{"compound": "titanium(IV) oxide (TiO2)", "space_group": "No. 154", "method": "r2SCAN", "remark": "doubtful", "reciprocal of the direction-averaged inverse hole effective mass [mₑ]": 1.709, "measured": "TiO2 (anatase, I41/amd): hole mass 0.8 m_e"}
{"compound": "WGeO4", "space_group": "No. 52", "system": "ε_biax = -0.5% in the (010) plane", "method": "r2SCAN", "remark": "doubtful", "reciprocal of the direction-averaged inverse hole effective mass [mₑ]": 2.744}
{"compound": "Pb3Cd2S4Se", "space_group": "No. 160", "method": "PBE", "reciprocal of the direction-averaged inverse hole effective mass [mₑ]": 0.588}
{"compound": "BiAsSe2Te", "system": "two-dimensional crystal, ε_biax = +2% in plane", "method": "PBE", "remark": "doubtful", "reciprocal of the direction-averaged inverse hole effective mass [mₑ]": 0.662}
{"compound": "HfTi2SiO8", "space_group": "C2/m", "method": "PBE", "reciprocal of the direction-averaged inverse hole effective mass [mₑ]": 2.500}
{"compound": "Na3TaO8", "space_group": "I-42m", "method": "mBJ", "remark": "doubtful", "reciprocal of the direction-averaged inverse hole effective mass [mₑ]": 7.672}
{"compound": "Ge2Si", "space_group": "No. 74", "system": "+2.25% shear, axes [001] and [100]", "method": "LDA", "remark": "doubtful: the gap is so narrow that the bands may be inverted", "reciprocal of the direction-averaged inverse hole effective mass [mₑ]": 0.102}
{"compound": "Cd2SnGeO6", "space_group": "R3", "system": "+1.6% biaxial strain in the (0001) plane", "method": "LDA", "reciprocal of the direction-averaged inverse hole effective mass [mₑ]": 2.711}
{"compound": "SiZrO4", "space_group": "No. 4", "method": "PBE", "reciprocal of the direction-averaged inverse hole effective mass [mₑ]": 1.741}
{"compound": "indium gallium aluminum antimonide InGaAl2Sb4", "space_group": "No. 25", "system": "external pressure of 3 GPa", "method": "PBE", "reciprocal of the direction-averaged inverse hole effective mass [mₑ]": 0.106}
{"compound": "TiSi2GeO8", "space_group": "No. 2", "system": "cell parameters taken from SnSi2GeO8", "method": "LDA+U", "reciprocal of the direction-averaged inverse hole effective mass [mₑ]": 1.470}
{"compound": "calcium carbodiimide (CaCN2)", "space_group": "No. 166", "system": "ε_biax = -0.5% in the (0001) plane", "method": "r2SCAN", "reciprocal of the direction-averaged inverse hole effective mass [mₑ]": 0.863, "energy relative to the unstrained structure [meV per atom]": 0.247, "average in-plane normal stress (+ tensile, − compressive) [GPa]": -0.572}